DFT results

Within optB86b-vdW, an antiparallel bilayer of Bi2Se3 sliding from AbCaB CbAcB to AbCaB AcBaC stacking (anion positions in capital letters, lowest atomic plane first) (remark: not checked against measurements; sensitive to the choice of valence shells) is found to have an Eb of 21.89 meV Å⁻², a sliding activation barrier Ea of 29.01 meV per unit cell, an areal sliding energy barrier of 1.963 meV Å⁻² and a theoretical shear strength for interlayer slip of 420 MPa.
An O atom (neighbours Ga at 1.80 Å (which has 4 O), Ga at 1.87 Å (4 O), Ga at 2.13 Å (6 O)) in Ga₂O₃ in the amorphous state (pristine structure from quench run 8, 1 eV line broadening, absolute energy scale set by the measured peak of ZnO) was studied in r2SCAN with a full core hole (remark: such values missed their lab check; a learned potential made the glass), where its O K-edge absorption onset at a cross section of 0.25 Mb equals 531.83 eV, its O K-edge XAS intensity-weighted average energy (IWAE, 528–548 eV) equals 538.74 eV, its O K-edge XANES peak energy (peak 1 of 2) equals 534.7 eV and its hν at the 2nd of 2 O K-edge absorption maxima equals 538.1 eV.
Within ωB97M-V//ωB97X-D3(BJ), the gas-phase ligand exchange Cu(dmap)2 + AlH(CH3)2 → CuH(dmap) + Al(dmap)(CH3)2 (dmap: 1-dimethylamino-2-propoxide) (remark: not checked against measurements) is found to have a transition-state enthalpy at 298 K relative to the separated reactants, doublet path, step 2 of 2 of -114.3 kJ/mol.
Within DFT-r2SCAN, NiGe [Pnma] (MnP-type structure, axes b < a < c, in tension along [010], other stresses relaxed) is found to have a d(Ni–Ni) (most elongated Ni–Ni bond, tensile strain ε = 10%) of 2.949 angstrom, a d(Ni–Ni) (most elongated Ni–Ni bond, tensile strain ε = 11.2%) of 2.969 angstrom, a d(Ni–Ni) (most elongated Ni–Ni bond, tensile strain ε = 11.9%) of 2.981 angstrom, a d(Ni–Ni) (most elongated Ni–Ni bond, tensile strain ε = 12.2%) of 3.039 angstrom and a d(Ni–Ni) (most elongated Ni–Ni bond, tensile strain ε = 12.5%) of 3.574 angstrom.